{"compound": "CCHCHCHCHC* → CCHCHCHCC* + H* on Ir(111) precovered with 5.8 O/nm²", "system": "1.03 nm² cell", "method": "optB88-vdW//rev-vdW-DF2", "remark": "not checked against measurements", "ΔE of reaction with adsorbates at infinite separation [eV]": 0.47}
{"compound": "amorphous HfO2 substrate (OH coverage 6.7 nm⁻²) bearing the MoF5* and F* fragments of MoF6 in a relaxed configuration where Mo has pulled one O off the surface", "system": "reaction MoOF5* + H2 → MoHOF4* + HF, 1.19 nm² cell", "method": "optB88-vdW//r2SCAN+rVV10", "remark": "not checked against measurements; one patch of a glass that a learned potential made; the precursor's own reaction is doubtful", "ΔE, separated reactants → adsorbed products [eV]": 0.92, "energy of the separated products relative to the separated reactants [eV]": 1.55, "annealed-surface reaction energy, separated reactants to separated products [eV]": 1.39, "energy cost of desorbing the volatile by-product [eV]": 0.63}
{"compound": "reaction Mo((CH3)3CN)2(NH)* → Mo((CH3)3CN)2* + NH* on Mo/N-terminated β-Mo2N(001)", "method": "RPBE//rev-vdW-DF2", "remark": "this method puts whole depositions too far uphill; the program warned about an electronic state", "ΔE of reaction with adsorbates at infinite separation [eV]": -0.32}
{"compound": "reaction HMe-amd* → Me-amd* + H* on Ru/Si-terminated CsCl-type RuSi(110)", "system": "HMe-amd: N,N'-dimethylacetamidine, Me-amd: N,N'-dimethylacetamidinate", "method": "optB88-vdW//rev-vdW-DF2", "remark": "not checked against measurements", "ΔE of reaction with adsorbates at infinite separation [eV]": -0.29}
{"compound": "C2H2(ads) → CHC(ads) + H(ads) on Si-terminated IrSi(011) (axes b < a < c)", "method": "RPBE//rev-vdW-DF2", "remark": "not checked against measurements", "ΔE of reaction with adsorbates at infinite separation [eV]": 0.63}
{"compound": "Al(N(CH3)2)Br* and Br* formation from Al(N(CH3)2)Br2* on the Al3Sc(111) surface terminated by aluminum and scandium", "method": "r2SCAN+rVV10//rev-vdW-DF2", "remark": "this method puts whole depositions too far uphill", "ΔE of reaction with adsorbates at infinite separation [eV]": -0.19}
{"compound": "the reaction Mo(C6H6)(CO)3* → Mo(C6H6)(CO)2* + CO* on Mo(110) precovered with 11.4 O per nm²", "system": "1.75 nm² cell", "method": "RPBE//rev-vdW-DF2", "remark": "this method puts whole depositions too far uphill; the layer rearranges into a higher form than its reference, and a lower one may exist; the layer has a lower arrangement that the search missed", "ΔE of reaction with adsorbates at infinite separation [eV]": -0.91}
{"compound": "the reaction cyclo[CH(SiCl2)CHCHCHCH]* → (Cp)* + SiCl2* on Sc/Si-terminated ScSi(010) (axes c < a < b)", "method": "rev-vdW-DF2", "remark": "not checked against measurements; the program warned about an electronic state", "ΔE of reaction with adsorbates at infinite separation [eV]": -1.23}